Calculated properties

According to r2SCAN+rVV10, Y2Sb [I4/mmm] has an average volume per atom of 27.9 Å^3/atom.

According to r²SCAN, HfTi3Ru4 [Pmmm] has an average volume per atom of 15.1 Å^3/atom.

At the r2SCAN+U+rVV10 level, NaMnI3 [P21/m] shows an average volume per atom of 33.9 Å^3/atom.

At the r2SCAN+U level, Ba2TiVO6 [I4/mmm] shows an average volume per atom of 12.6 Å^3/atom.